Simulation summary

InGaAl4N6 in Cm, neutral copper interstitial, 36-atom supercell | DFT (PBEsol) | maximum change in position of a host atom 0.172 Å
Li3Ag in Fm-3m, neutral hydrogen interstitial, 32-atom supercell | DFT (PBEsol) | maximum change in position of a host atom 0.310 Å
CuBiSCl2 in Cmcm, neutral bismuth on the sulfur site, 30-atom supercell | PBE+D3(BJ) | maximum change in position of a host atom 0.812 Å
MoN (molybdenum mononitride) in P3m1, neutral oxygen interstitial, 36-atom supercell | DFT (PBEsol) | maximum change in position of a host atom 0.400 Å